{"formula": "C6H6Br2N2O", "sg": "P-1", "case": "on the lattice of C6H6I2N2O", "xc": "rVV10", "remark": "doubtful", "electron effective mass m* [m0]": 3.86}
{"formula": "In3Al2P5", "sg": "C2/m", "xc": "r2SCAN", "volume [Å³/atom]": 18.9}